DFT results

crystal, space group, functional, unscreened Drude plasma energy [eV], lowest unscreened intraband plasma energy over electric-field directions [eV], lowest plasmon energy [eV], localized surface plasmon resonance quality factor −ε_1/ε_2 at 633 nm, solar absorptance at zero transmittance [%], daylight transmission at 10 nm thickness [%]
rhombohedral SrCaAg4In2, "R-3m, No. 166", r2SCAN meta-GGA, 5.69, 4.89, 9.67, 1.4, 29, 50